First-principles data

Crystal	System	Functional	Remark	Electric quadrupole coupling constant C_Q of the O-17 nucleus [MHz]
InGaZnO<sub>4</sub> (amorphous, low density, 5.53 g/cm³)	O atom (bonded to 3 In and 1 Zn at 1.95 to 2.30 Å), defect-free quenched configuration #1	HSE06 on r2SCAN geometries	such values missed their lab check; a learned potential made the glass	3.14